Calculated properties

crystal; space group; system; method; remark; result
tetragonal ErAgS2; I41md; hole carriers; r2SCAN + spin-orbit coupling; -; "Seebeck coefficient at 900 K (doping 1e+18 per cm³) 696 μV/K; Seebeck coefficient at 900 K (doping 1e+19 per cm³) 499 μV/K; Seebeck coefficient at 900 K (doping 1e+20 per cm³) 301 μV/K; Seebeck coefficient at 900 K (doping 1e+21 per cm³) 111 μV/K"
cubic In3AlP4; P-43m; hole carriers; r2SCAN + spin-orbit coupling; -; "Seebeck coefficient at 900 K (doping 1e+18 per cm³) 722 μV/K; Seebeck coefficient at 900 K (doping 1e+19 per cm³) 524 μV/K; Seebeck coefficient at 900 K (doping 1e+20 per cm³) 328 μV/K; Seebeck coefficient at 900 K (doping 1e+21 per cm³) 145 μV/K"
tetragonal GeSi3; P-4m2; hole carriers; r2SCAN + spin-orbit coupling; The undoped crystal's own electrons and holes change the coefficient by 10 μV/K or more up to 10¹⁸ per cm³ at 600 K and up to 10¹⁹ at 900 K, and the second set's often at heavier doping and lower temperature too. Those values hang on the gap, and on giving electrons and holes the same relaxation time. r2SCAN usually makes a gap too narrow. HSE06 gives these bands a gap of 0.89 eV; "Seebeck coefficient at 900 K (doping 1e+18 per cm³) 168 μV/K; Seebeck coefficient at 900 K (doping 1e+19 per cm³) 398 μV/K; Seebeck coefficient at 900 K (doping 1e+20 per cm³) 251 μV/K; Seebeck coefficient at 900 K (doping 1e+21 per cm³) 92 μV/K"
monoclinic ScSb3S6; P21/m; conduction electrons; r2SCAN + spin-orbit coupling; The undoped crystal's own electrons and holes change the coefficient by 10 μV/K or more up to 10¹⁸ per cm³ at 900 K, and the second set's often at heavier doping and lower temperature too. Those values hang on the gap, and on giving electrons and holes the same relaxation time. r2SCAN usually makes a gap too narrow. HSE06 gives these bands a gap of 1.38 eV; "Seebeck coefficient at 900 K (doping 1e+18 per cm³) -498 μV/K; Seebeck coefficient at 900 K (doping 1e+19 per cm³) -420 μV/K; Seebeck coefficient at 900 K (doping 1e+20 per cm³) -227 μV/K; Seebeck coefficient at 900 K (doping 1e+21 per cm³) -73 μV/K"
YBiSe3; P21/m; electrons; r2SCAN + spin-orbit coupling; The undoped crystal's own electrons and holes change the coefficient by 10 μV/K or more up to 10¹⁸ per cm³ at 900 K, and the second set's often at heavier doping and lower temperature too. Those values hang on the gap, and on giving electrons and holes the same relaxation time. r2SCAN usually makes a gap too narrow. HSE06 gives these bands a gap of 1.04 eV; "Seebeck coefficient at 900 K (doping 1e+18 per cm³) -409 μV/K; Seebeck coefficient at 900 K (doping 1e+19 per cm³) -395 μV/K; Seebeck coefficient at 900 K (doping 1e+20 per cm³) -211 μV/K; Seebeck coefficient at 900 K (doping 1e+21 per cm³) -58 μV/K"
monoclinic Sr2LaNbO6; P21/c; conduction electrons; r2SCAN + spin-orbit coupling; -; "Seebeck coefficient at 900 K (doping 1e+18 per cm³) -751 μV/K; Seebeck coefficient at 900 K (doping 1e+19 per cm³) -553 μV/K; Seebeck coefficient at 900 K (doping 1e+20 per cm³) -359 μV/K; Seebeck coefficient at 900 K (doping 1e+21 per cm³) -180 μV/K"
ZnIn2Se3S; P1; holes; HSE06 + spin-orbit coupling; -; "Seebeck coefficient at 900 K (doping 1e+18 per cm³) 687 μV/K; Seebeck coefficient at 900 K (doping 1e+19 per cm³) 489 μV/K; Seebeck coefficient at 900 K (doping 1e+20 per cm³) 300 μV/K; Seebeck coefficient at 900 K (doping 1e+21 per cm³) 140 μV/K"
monoclinic PbO2; C2/m; hole carriers; r2SCAN + spin-orbit coupling; The undoped crystal's own electrons and holes change the coefficient by 10 μV/K or more up to 10¹⁹ per cm³ at 300 K, up to 10²⁰ at 600 K and up to 10²¹ at 900 K, and the second set's often at heavier doping and lower temperature too. Those values, of which some even have their sign reversed, hang on the gap, and on giving electrons and holes the same relaxation time. r2SCAN usually makes a gap too narrow. HSE06 gives these bands a gap of 0.77 eV; "Seebeck coefficient at 900 K (doping 1e+18 per cm³) -100 μV/K; Seebeck coefficient at 900 K (doping 1e+19 per cm³) -99 μV/K; Seebeck coefficient at 900 K (doping 1e+20 per cm³) -58 μV/K; Seebeck coefficient at 900 K (doping 1e+21 per cm³) 188 μV/K"
orthorhombic Ca3Rh8B6; Fmmm; hole carriers; r2SCAN + spin-orbit coupling; The undoped crystal's own electrons and holes change the coefficient by 10 μV/K or more up to 10²¹ per cm³ at 300 K, up to 10²¹ at 600 K and up to 10²¹ at 900 K, and the second set's often at heavier doping and lower temperature too. Those values, of which some even have their sign reversed, hang on the overlap, and on giving electrons and holes the same relaxation time. r2SCAN can close a real gap; "Seebeck coefficient at 900 K (doping 1e+18 per cm³) -1 μV/K; Seebeck coefficient at 900 K (doping 1e+19 per cm³) -1 μV/K; Seebeck coefficient at 900 K (doping 1e+20 per cm³) -1 μV/K; Seebeck coefficient at 900 K (doping 1e+21 per cm³) -4 μV/K"
CsCl-type TlI; Pm-3m; hole carriers; HSE06 + spin-orbit coupling; -; "Seebeck coefficient at 900 K (doping 1e+18 per cm³) 793 μV/K; Seebeck coefficient at 900 K (doping 1e+19 per cm³) 598 μV/K; Seebeck coefficient at 900 K (doping 1e+20 per cm³) 402 μV/K; Seebeck coefficient at 900 K (doping 1e+21 per cm³) 211 μV/K"
rhombohedral BiScSe3; R3m; conduction electrons; HSE06 + spin-orbit coupling; -; "Seebeck coefficient at 900 K (doping 1e+18 per cm³) -221 μV/K; Seebeck coefficient at 900 K (doping 1e+19 per cm³) -337 μV/K; Seebeck coefficient at 900 K (doping 1e+20 per cm³) -168 μV/K"
monoclinic Ag2HgSnSeS3; Cm; conduction electrons; HSE06 + spin-orbit coupling; -; "Seebeck coefficient at 900 K (doping 1e+18 per cm³) -369 μV/K; Seebeck coefficient at 900 K (doping 1e+19 per cm³) -196 μV/K; Seebeck coefficient at 900 K (doping 1e+20 per cm³) -73 μV/K"